{"formula": "Hf4RuAg3", "sg": "P4/mmm", "xc": "r2SCAN", "density [g/cm³]": 12.60, "mean distance to the nearest neighbour [Å]": 2.888, "lattice constant a [Å]": 3.186, "lattice constant c [Å]": 14.79, "mean distance from the Hf site to its first shell of neighbours [Å]": 3.078}
{"formula": "Ca2OF2", "sg": "P-3m1", "xc": "HSE06", "density [g/cm³]": 3.236, "mean distance to the nearest neighbour [Å]": 2.304, "lattice constant a [Å]": 3.600, "lattice constant c [Å]": 6.134, "mean distance from the O site to its 6 nearest neighbours [Å]": 2.475}
{"formula": "RuBi4Br2", "sg": "I4/m", "case": "+1% biaxial strain in the (110) plane", "xc": "r²SCAN+D3(BJ)", "remark": "doubtful: the cells may differ in a second way, such as a distortion that only some of them made, so their differences needn't come from the stated change", "density [g/cm³]": 8.238, "strain normal to the (110) plane [%]": -1.315}
{"formula": "Ni3Cd", "sg": "Pmm2", "xc": "PBEsol", "remark": "doubtful", "density [g/cm³]": 9.569}